| Compound | Space group | Functional | Result |
|---|---|---|---|
| monoclinic SbB$_3$O$_6$ | C2, no. 5 | DFT-r2SCAN | largest squared coupling factor of the longitudinal thickness mode 12.2 %; piezoelectric charge coefficient d$_{33}$ along the direction of its maximum 15.2 pC/N; maximum longitudinal piezoelectric stress coefficient 0.91 C/m2; highest e$_{31}$,f of a substrate-clamped film 0.59 C/m2; highest longitudinal piezoelectric g constant 277.2 mV m/N; maximum energy harvesting figure of merit e$_{31}$,f²/ε 3.0 GPa |
| tetragonal Sc$_3$SiC | P4/mbm, no. 127 | r²SCAN, with independent particles | optical constant k of the film at 365 nm 2.62; refractive index n of the film at 365 nm 3.19 |
| tetragonal Mg$_2$NiIn$_8$ | P4/mmm, no. 123 | DFT-r2SCAN | heat of formation -0.1 eV atom⁻¹ |
| orthorhombic SrSi$_2$O$_5$ | Cmce, no. 64 | DFT-r2SCAN | bulk modulus 138 GPa |